DFT results

## C10H4Cl8N2Zn [P4_2nm, No. 102]
r2SCAN+rVV10 shifted to the HSE06 gap results
refractive index at 589 nm (across c): 1.88
refractive index at 589 nm (along c): 1.81